DFT results

Within DFT-r2SCAN, a (11-20)-oriented Co2NiCu3 surface (space group No. 156) (6.2 Å film) is found to have a net magnetic moment μ of 0.74 μB/atom.
Within DFT-PBEsol, ordered Ge0.5Si0.5C (space group No. 40) is found to have a cell volume per atom of 13.9 Å3/atom.
The (101) surface of SrCa5Zn4 (space group P4/mmm) (10.8 Å film) was studied in DFT-PBEsol, where its E_surf equals 0.78 J m-2.
Within DFT-PBEsol, a (0 1 0)-oriented BaAuBiSe3 surface (space group No. 11) (4.2 Å film) (remark: doubtful: the cells may differ in a second way, such as a distortion that only some of them made, so their differences needn't come from the stated change) is found to have an E_surf of 0.40 J m-2.
The V_N[0] defect (next to 2 Mo and 4 Ti) in Zr2Ti4MoN7 (space group No. 2) (42-atom cell) was studied in HSEsol, where its electronic density of states near the Fermi level (within about 0.4 eV) equals 0.255 states/eV per atom.
a (1 0 0)-oriented ZrTiSi surface (space group No. 129) (3.8 Å film) was studied in DFT-r2SCAN, where its computed E_gap equals 0.00 eV.
Within DFT-HSE06, a (1 1 0)-oriented BaVS3 surface (space group No. 36) (5.7 Å film) is found to have a net magnetic moment μ of 0.20 μB/atom.
The C_P defect (site 5 of 6) in GaAl6NP6 (space group No. 8) (1 in 18) was studied in DFT-r2SCAN, where its computed largest energy gap near the Fermi level equals 1.255 eV and its computed energy separation between the highest filled and lowest empty states equals 0.000 eV.
Within vdW-DF2, a (0 0 1)-oriented W2Mo surface (space group No. 63) (11.1 Å film) is found to have a computed E_gap of 0.00 eV.
a (1 1 0)-oriented TaVRuAl surface (space group No. 216) (4.4 Å film) was studied in v2-sregTM, where its WF equals 4.49 eV.
a (1 0 0)-oriented SrRh2As2 surface (space group No. 139) (6.0 Å film) was studied in r2SCAN+SOC, where its electronic density of states near the Fermi level (within about 0.2 eV) equals 0.655 states/eV per atom.
The W_Sb defect in Y6Sb2As3Te (space group No. 2) (1 in 6) was studied in DFT-PBEsol, where its cell length a equals 4.120 angstrom, its b equals 8.461 angstrom, its length of lattice vector c equals 9.441 angstrom and its relative change in volume per atom equals -1.117 %.
Within TASK, Pd substituting for Zn in Zn2SiO4 (space group I-42d) (1 in 12) is found to have a net spin magnetization integrated over the cell of 1.996 μB and a highest spin magnetic moment among all atomic sites of 1.437 μB.
Within HISS, In7P6Sb (space group No. 8) is found to have a computed largest energy gap near the Fermi level of 0.426 eV and a computed energy separation between the highest filled and lowest empty states of 0.426 eV.
The P_S defect (site 4 of 8) in Ta2WSnS8 (space group No. 1) (1 in 16) was studied in rVV10, where its cell length a equals 3.408 angstrom, its b equals 5.968 angstrom, its length of lattice vector c equals 12.73 angstrom, its ⟨dNN⟩ (dopant site, 3-fold coordination) equals 2.556 angstrom and its relative change in volume per atom equals 0.911 %.
Within DFT-r2SCAN, the H_i[0] defect in Ti5Ru4Al (space group No. 123) (40-atom cell, from the pure elements) is found to have an energy of formation of 0.35 eV.
a (1 1 0)-oriented MgScRhZn surface (space group No. 216) (11.3 Å film) was studied in DFT (LDA), where its WF equals 3.47 eV.
Within DFT-r2SCAN, a film, in (100) orientation, of Fe5Pt5Pd2 (about 12 Å thick (on the ordered crystal's own axes), with Ni for the outermost Fe) is found to have an electronic density of states near the Fermi level (within about 0.2 eV) of 0.628 states/eV per atom, a spin polarisation near the Fermi level of -38.55 % and a highest spin magnetic moment among all atomic sites of 3.438 μB.
NaLiPb2S3 (space group No. 8) was studied in DFT-PBEsol (remark: doubtful), where its total (electronic + ionic) dielectric constant equals 42.8.
Within PET-OMat-S (machine-learned potential), IrNi6Ag5 (space group Immm) is found to have a Voigt–Reuss–Hill shear modulus of 50.20 GPa, a Young's modulus E in the Hill approximation of 134.6 GPa, a frequency of the highest optical mode at Γ in the computed cell of 227.9 cm-1, a ν (Hill average) of 0.341, a longitudinal sound velocity vl (polycrystalline) of 4.389 km s⁻¹ and a polycrystalline shear wave velocity of 2.158 km s⁻¹.
A sheet of Bi2In2Sb2Te9 (space group C2/m) (1 layer) was studied in DFT (LDA) (remark: doubtful: it includes the strain energy of another functional's geometry), where its formation energy per atom equals -0.14 eV atom⁻¹.
Within r2SCAN+SOC, the Ga_Si defect (next to 1 Si, 5 Ti and 3 Zr) in Zr2Ti3Si4 (space group No. 14) (1 in 16) is found to have an electronic density of states near the Fermi level (within about 0.4 eV) of 0.614 states/eV per atom.
Within r2SCAN+D3(BJ)-ATM, La3ZnAlS7 (space group No. 173) is found to have a computed largest energy gap near the Fermi level of 2.718 eV and a computed energy separation between the highest filled and lowest empty states of 2.718 eV.
Within DFT-r2SCAN, MnFe2CoNi2 (space group No. 123) is found to have an electronic density of states near the Fermi level (within about 0.2 eV) of 0.603 states/eV per atom, a spin polarisation near the Fermi level of -45.39 % and a highest spin magnetic moment among all atomic sites of 3.386 μB.